formula  space group  system  theory  remark  result  lab value
Al₂Mg₆Sr  P4/mmm  ε_biax = -0.75% in the (001) plane  DFT-HSE06  doubtful  mean density of states in a window of roughly ±0.2 eV centred on E_F 0.310 states/eV per atom  -
BiLa₄As₂Te  P2/m  -  HSE12  -  mean density of states in a window of roughly ±0.2 eV centred on E_F 0.260 states/eV per atom  -
Pb₃Y  Pm-3m  -  LDA (VWN)  doubtful  mean density of states in a window of roughly ±0.2 eV centred on E_F 0.568 states/eV per atom; Fermi velocity averaged over the Fermi surface 5.834 10⁵ m/s  -
Co₂TaMg  Fm-3m  keeping the MgZrCo₂ lattice  MS1  -  mean density of states in a window of roughly ±0.2 eV centred on E_F 0.630 states/eV per atom; Fermi velocity averaged over the Fermi surface 3.331 10⁵ m/s; spin polarization P close to the Fermi level 7.05 %; largest local spin magnetic moment μ_spin 0.967 μ_B  -
TaCo2  Fd-3m  -1.5% biaxial strain in the (001) plane  HISS  -  mean density of states in a window of roughly ±0.2 eV centred on E_F 0.513 states/eV per atom; spin polarization P close to the Fermi level 12.66 %; largest local spin magnetic moment μ_spin 1.895 μ_B  -
CoAl2  Fm-3m  -  HSEsol  -  mean density of states in a window of roughly ±0.2 eV centred on E_F 0.464 states/eV per atom; Fermi velocity averaged over the Fermi surface 7.869 10⁵ m/s  -
Ni₂CoMoSi₅  Imm2  -  HLE17  -  mean density of states in a window of roughly ±0.2 eV centred on E_F 0.528 states/eV per atom  -
Y2ScIrAl3Sn2  Amm2  -  DFT-r2SCAN  -  mean density of states in a window of roughly ±0.2 eV centred on E_F 0.261 states/eV per atom  -
Pb₂NiBa  Cmcm  ε_[100] = -0.5%, uniaxial  DFT-r2SCAN  -  mean density of states in a window of roughly ±0.2 eV centred on E_F 0.648 states/eV per atom; elastic strain energy 0.130 meV/atom; uniaxial stress (tension positive) -0.278 GPa  -
Al₆CrZr  P4/mmm  -  DFT-r2SCAN  -  mean density of states in a window of roughly ±0.2 eV centred on E_F 0.322 states/eV per atom; spin polarization P close to the Fermi level -25.10 %; largest local spin magnetic moment μ_spin 2.912 μ_B  -
Ni₂PtCoW₂  P4mm  -  DFT (LDA)  -  mean density of states in a window of roughly ±0.2 eV centred on E_F 1.093 states/eV per atom; spin polarization P close to the Fermi level -15.58 %; modulus of rigidity (Hill average) 114.1 GPa; Hill-averaged Young's modulus 303.3 GPa; elastic stiffness constant C11 495.9 GPa; elastic stiffness constant C12 182.0 GPa  -
Sc4Pt2PdNi  R-3m  at 8 GPa  DFT-r2SCAN  -  mean density of states in a window of roughly ±0.2 eV centred on E_F 0.590 states/eV per atom  -
Au4Zn4Ge  I4/mmm  on the lattice of Au4Ag4Ge  DFT-PBEsol  -  mean density of states in a window of roughly ±0.2 eV centred on E_F 0.286 states/eV per atom; elastic stiffness constant C11 70.77 GPa; elastic stiffness constant C12 108.1 GPa; elastic stiffness constant C13 77.13 GPa; elastic stiffness constant C33 98.03 GPa; elastic stiffness constant C44 0.44 GPa  -
GaSc₂Sb  Cmcm  -  DFT-HSE06  -  mean density of states in a window of roughly ±0.2 eV centred on E_F 0.328 states/eV per atom  -
Mo₂V₃Zr₂  R-3m  -  DFT-r2SCAN  -  mean density of states in a window of roughly ±0.2 eV centred on E_F 1.287 states/eV per atom  -
GaAu₂Mg  Fm-3m  -  WC  -  mean density of states in a window of roughly ±0.2 eV centred on E_F 0.281 states/eV per atom; Fermi velocity averaged over the Fermi surface 11.08 10⁵ m/s; elastic stiffness constant C11 107.0 GPa; elastic stiffness constant C12 101.8 GPa  -
Al₂NiCo  P2₁/m  -  DFT-PBEsol  -  mean density of states in a window of roughly ±0.2 eV centred on E_F 0.642 states/eV per atom; modulus of rigidity (Hill average) 66.14 GPa; Hill-averaged Young's modulus 174.7 GPa; Poisson's ratio (Hill) 0.321; longitudinal sound speed in the polycrystalline material 6.499 km/s; transverse acoustic velocity v_T in polycrystalline form 3.340 km/s  -
MgAu₃  I4/mmm  ε_[001] = +2%, uniaxial  DFT-r2SCAN  -  mean density of states in a window of roughly ±0.2 eV centred on E_F 0.285 states/eV per atom; Fermi velocity averaged over the Fermi surface 11.99 10⁵ m/s; elastic strain energy 1.149 meV/atom; uniaxial stress (tension positive) 1.143 GPa  -
SnZrSe₄  P2/m  keeping the ZrTiSe₄ lattice  vdW-DF  -  mean density of states in a window of roughly ±0.2 eV centred on E_F 0.221 states/eV per atom  -
rock-salt TaN  -  -  DFT-r2SCAN  -  mean density of states in a window of roughly ±0.2 eV centred on E_F 0.403 states/eV per atom; Fermi velocity averaged over the Fermi surface 9.928 10⁵ m/s; modulus of rigidity (Hill average) 116.4 GPa; Hill-averaged Young's modulus 314.6 GPa; elastic stiffness constant C11 758.3 GPa; elastic stiffness constant C12 150.9 GPa  TaN (hexagonal): Young's modulus 590 GPa
CrTi₂  I4/mmm  ε_biax = +1.5% in the (001) plane  LDA (VWN)  -  mean density of states in a window of roughly ±0.2 eV centred on E_F 1.810 states/eV per atom; Fermi velocity averaged over the Fermi surface 2.306 10⁵ m/s  -
Ti₃TaSi₂  Fmm2  -  DFT-PBEsol  doubtful: the average over energy may be far from the value at the Fermi level itself, and can even change the other way  mean density of states in a window of roughly ±0.2 eV centred on E_F 0.530 states/eV per atom  -
AgPd₃  Cmmm  -  DFT-r2SCAN  -  mean density of states in a window of roughly ±0.2 eV centred on E_F 1.068 states/eV per atom; Fermi velocity averaged over the Fermi surface 3.463 10⁵ m/s; modulus of rigidity (Hill average) 51.28 GPa; Hill-averaged Young's modulus 139.2 GPa; Poisson's ratio (Hill) 0.357; longitudinal sound speed in the polycrystalline material 4.492 km/s  -
MoTiS₂Se₂  P3m1  ε_[11-20] = +1.5%, uniaxial  MGGAC  -  mean density of states in a window of roughly ±0.2 eV centred on E_F 0.246 states/eV per atom  -
PtPd₂C₂  C2  ε_biax = -1.5% in the (010) plane  optB88-vdW  -  mean density of states in a window of roughly ±0.2 eV centred on E_F 0.438 states/eV per atom  -
Zr2InN  R3m  on the lattice of Ti2InN  SG4  -  mean density of states in a window of roughly ±0.2 eV centred on E_F 0.393 states/eV per atom; Fermi velocity averaged over the Fermi surface 4.059 10⁵ m/s  -
Au  P6/mmm  -  DFT-HSE06  -  mean density of states in a window of roughly ±0.2 eV centred on E_F 0.217 states/eV per atom; Fermi velocity averaged over the Fermi surface 18.10 10⁵ m/s  -
AuIn₂Sb  Amm2  -  DFT-HSE06  -  mean density of states in a window of roughly ±0.2 eV centred on E_F 0.285 states/eV per atom; Fermi velocity averaged over the Fermi surface 10.11 10⁵ m/s  -
InPd6Te  P4/mmm  -  DFT-HSE06  -  mean density of states in a window of roughly ±0.2 eV centred on E_F 0.309 states/eV per atom; modulus of rigidity (Hill average) 44.13 GPa; Hill-averaged Young's modulus 120.7 GPa; elastic stiffness constant C11 198.7 GPa; elastic stiffness constant C12 130.2 GPa; elastic stiffness constant C13 129.8 GPa  -
PtSnZrSe₆  P3m1  -  rVV10  -  mean density of states in a window of roughly ±0.2 eV centred on E_F 0.143 states/eV per atom; modulus of rigidity (Hill average) 21.00 GPa; Hill-averaged Young's modulus 53.61 GPa; elastic stiffness constant C11 113.7 GPa; elastic stiffness constant C12 33.52 GPa; elastic stiffness constant C13 20.53 GPa  -
hexagonal Cr₂N  -  -  LDA (VWN)  -  mean density of states in a window of roughly ±0.2 eV centred on E_F 1.036 states/eV per atom  -
VPSe  Immm  ε_biax = +2.25% in the (001) plane  DFT-PBEsol  -  mean density of states in a window of roughly ±0.2 eV centred on E_F 0.838 states/eV per atom; spin polarization P close to the Fermi level 19.11 %; largest local spin magnetic moment μ_spin 0.345 μ_B; elastic strain energy 12.22 meV/atom; half-trace of the in-plane stress tensor (compression negative) 5.569 GPa  -